Calculated properties

* cubic PtBaAs, neutral As_{Pt}, cell size N_atoms = 24: PBEsol average nearest-neighbor outward relaxation at the defect site 0.172 Å, maximum change in position of a host atom 0.172 Å
* paraelectric SbSI (space group #62), neutral V_{Sb}, cell size N_atoms = 24: r2SCAN+D3(BJ) average nearest-neighbor outward relaxation at the defect site -0.367 Å, maximum change in position of a host atom 0.923 Å